Mo4S3SeTe4 in No. 156 (+3% equibiaxial strain in (0001)) was studied in rev-vdW-DF2, where its lattice strain perpendicular to the (0001) planes equals -1.600 %. Within DFT-r2SCAN, Rh3Pb2S2 in No. 166 (+0.8% equibiaxial strain in (0001)) is found to have a lattice strain perpendicular to the (0001) planes of -0.712 %. Te3As4 in No. 166 (+2.4% equibiaxial strain in (0001)) was studied in r²SCAN+D3(BJ), where its lattice strain perpendicular to the (0001) planes equals -3.032 %. Within DFT-r2SCAN, Mg6Rh2Pt in P-3m1 (-2% biaxial strain in the (0001) plane) is found to have a lattice strain perpendicular to the (0001) planes of 1.321 %. Sn2Ge2Si3 in R3m (-0.8% biaxial strain in the (0001) plane) was studied in DFT-r2SCAN, where its lattice strain perpendicular to the (0001) planes equals 0.319 %. Within DFT-PBEsol, wurtzite AlP (-0.75% equibiaxial strain in (0001)) is found to have a lattice strain perpendicular to the (0001) planes of 0.403 %. Within DFT-HSE06, Cd3ZnS2Te2 in No. 160 (-1% equibiaxial strain in (0001)) is found to have a lattice strain perpendicular to the (0001) planes of 0.734 %. Within r²SCAN+D3(BJ), 2H-NbS2 (+2.25% equibiaxial strain in (0001)) is found to have a lattice strain perpendicular to the (0001) planes of -1.106 %. Ni2CuSn4 in R-3m (-1% biaxial strain in the (0001) plane) was studied in DFT-r2SCAN, where its lattice strain perpendicular to the (0001) planes equals 0.845 %. Ga3Al5P7As in No. 160 (-0.75% equibiaxial strain in (0001)) was studied in DFT-HSE06, where its lattice strain perpendicular to the (0001) planes equals 0.360 %. Within DFT-r2SCAN, CoNi3GeSi3 in R3 (+3% biaxial strain in the (0001) plane) is found to have a lattice strain perpendicular to the (0001) planes of -2.869 %. MgNi2Te3 in P6322 (-1.6% biaxial strain in the (0001) plane) was studied in DFT-r2SCAN, where its lattice strain perpendicular to the (0001) planes equals 2.210 %. Sc3Ni2Cu in P-3m1 (-1.6% biaxial strain in the (0001) plane) was studied in DFT-r2SCAN, where its lattice strain perpendicular to the (0001) planes equals 1.498 %. Sn6Ge5Si5 in No. 156 (-1% equibiaxial strain in (0001)) was studied in DFT-r2SCAN, where its lattice strain perpendicular to the (0001) planes equals 0.367 %. KRuBi2O6 in R3 (-1.2% biaxial strain in the (0001) plane) was studied in DFT-PBEsol, where its lattice strain perpendicular to the (0001) planes equals 1.549 %. CsTlTaCl6 in No. 156 (+3% equibiaxial strain in (0001)) was studied in DFT-r2SCAN, where its lattice strain perpendicular to the (0001) planes equals -1.281 %.